Computed values

r2SCAN+rVV10 predicts that a statistically disordered mixed crystal of W0.949Sn0.051S2 (#160) has a mixing enthalpy ΔH_mix of 46.6 meV/atom, an interaction parameter of mixing Ω_mix of 2.874 eV per shared site, a ρ_calc of 7.37 g/cm^3 and an excess volume relative to Vegard's law of 0.3 %.